First-principles data

Calculations on amorphous Zr–Nb–Ta (65 at.% Zr, 19 at.% Nb and 16 at.% Ta) with r2SCAN meta-GGA (remark: a learned potential made the glass; the density missed its lab check) yield an elastic modulus of 58.465 GPa.

Calculations on amorphous Fe–Co–B (47 at.% Fe, 33 at.% Co and 20 at.% B) with r2SCAN meta-GGA (remark: a learned potential made the glass) yield an elastic modulus of 144.693 GPa.